Computed values

SrGeN (P4/nmm) was studied in HSE, where its elastic stiffness c33 equals 243.4 GPa, its elastic stiffness c44 equals 19.26 GPa, its largest normal-mode wavenumber at the simulation cell's Brillouin-zone center equals 752.5 cm⁻¹, its VRH Poisson's ratio equals 0.305, its longitudinal sound velocity vl (polycrystalline) equals 4.624 km/s and its transverse sound velocity vt of the polycrystalline aggregate equals 2.448 km/s.